{"formula": "K3La2USe6", "sg": "C2/m", "xc": "r2SCAN+rVV10", "magnitude of the U spin magnetic moment with spin-orbit coupling [μ_B]": 2.54}
{"formula": "V4OF11", "sg": "P1", "xc": "r2SCAN+U shifted to the HSE06 gap", "photon energy hν at the 1 per micron onset of direct absorption [eV]": 2.95, "calculated blueshift of the absorption onset from the bandgap [eV]": 0.03, "photon energy hν at the 10 per micron onset of direct absorption [eV]": 3.17, "direct absorption coefficient at 589 nm [per μm]": 0.00, "limiting efficiency of a 0.5-micrometre-thick solar cell based on the direct absorption spectrum [%]": 5.0}